Computed values

We ran transition-state theory on rev-vdW-DF2//r²SCAN+rVV10 on HfCl4 adsorbed on a full inhibitor layer of butanethiol (bound by BuSH + NH2* → C4H9S* + NH3; 3.8 per nm²), less one molecule per cell, on aminated m-HfO2(001) (3.8 μ-NH2 and 3.8 μ-OH per nm²) (1.06 nm² surface unit cell, gas-phase pressure of 10 Pa) (remark: not checked against measurements; the slab has a lower form; with estimated vibrations) and found that its log10(θ) at adsorption-desorption equilibrium for the intact molecule, 250 °C, reactions ignored is 0.0.
When the reaction O-[C3H9Si]* + GaMe3 → O-GaMe2* + [C3H9Si]Me (GaMe3 = trimethylgallium) at a full inhibitor layer of (dimethylamino)trimethylsilane (bound by SiMe3(NMe2) + H* → SiC3H9* + C2H7N; 2.8 per nm²) on a-SiO2 with a surface OH coverage of 4.1 per nm² (1.45 nm² surface unit cell, gas-phase pressure of 10 Pa) is calculated with transition-state theory on HSE06-D3(BJ)//r²SCAN+rVV10 (remark: not checked against measurements; one patch of a glass that a learned potential made; the slab has a lower form; with estimated vibrations), the log10 of the surface reaction rate constant relative to the adsorbed state, k in s⁻¹, T = 250 °C is -12.7.
We ran transition-state theory on optB88-vdW//r²SCAN+rVV10 on the reaction C5H13O2Si* + H2O → C5H14O3Si + H* at a full inhibitor layer of trimethoxy(propyl)silane (bound by Si(nPr)(OMe)3 → SiC5H13O2* + CH3O*; 1.7 per nm²) on clean (100)-oriented TiN surface (1.78 nm² surface unit cell, gas-phase pressure of 10 Pa) (remark: r2SCAN+rVV10 missed its lab check on layers' densities and losses; its electronic state is in doubt; other bonds change too) and found that its log10 of the net turnover frequency in s⁻¹ at 150 °C, neglecting competing reactions is -11.6, its log10 of the net turnover frequency in s⁻¹ at 250 °C, neglecting competing reactions is -9.2, its log10 of the net turnover frequency in s⁻¹ at 350 °C, neglecting competing reactions is -7.6 and its log10 of the net turnover frequency in s⁻¹ at 450 °C, neglecting competing reactions is -6.4.
When the reaction Hf(OiPr)4 → C12H27HfO4* + H* (by C-H scission; Hf(OiPr)4 = tetraisopropoxohafnium) at a full inhibitor layer of butanethiol (bound by BuSH → C4H9S* + ½ H2; 6.1 per nm²) on pristine Cu(111) (1.48 nm² surface unit cell, gas-phase pressure of 10 Pa) is calculated with transition-state theory on optB88-vdW//r²SCAN+rVV10 (remark: not checked against measurements; a surface atom is drawn up, over an unknown barrier; from a constrained structure, not a true saddle; with estimated vibrations), the log10 of the surface reaction rate constant relative to the adsorbed state, k in s⁻¹, T = 250 °C is -18.9 and the log10 of the reactive sticking coefficient at 250 °C is -29.9.
When the reaction [C6H5N]H* + Ta(NtBu)(NMe2)3 → [C6H5N]Ta(NtBu)(NMe2)2* + HNMe2 (Ta(NtBu)(NMe2)3 = (tert-butylimido)tris(dimethylamido)tantalum) at a full inhibitor layer of aniline (bound by aniline → C6H6N* + ½ H2; 2.7 per nm²) on pristine W(110) (1.48 nm² surface unit cell, gas-phase pressure of 10 Pa) is calculated with transition-state theory on rev-vdW-DF2//r²SCAN+rVV10 (remark: not checked against measurements; with estimated vibrations), the log10 of the surface reaction rate constant relative to the adsorbed state, k in s⁻¹, T = 250 °C is -3.0.
When tricarbonyl(trimethylenemethane)ruthenium adsorbed on a full inhibitor layer of p-toluidine (bound by toluidine → C7H8N* + ½ H2; 1.9 per nm²), less one molecule per cell, on pristine Ru(0001) (supercell area of 1.57 nm²) is calculated with optB88-vdW//r²SCAN+rVV10 (remark: not checked against measurements), the non-dissociative adsorption energy (negative if bound) is -3.20 eV.